Computed values

Task: estimate the HSE06 result for a neutral Ni-on-Zn antisite (next to 4 Fe and 8 Zn) in FeNiZn2 in P4mm (32-atom cell, from the pure elements) (remark: doubtful: it includes the strain energy of another functional's geometry).
Answer: E_f -0.58 eV

Task: estimate the PET-OMat-S (machine-learned potential) result for a neutral P vacancy (site 2 of 4) in Al2PAs in P3m1 (64-atom cell, from the pure elements).
Answer: E_f 3.92 eV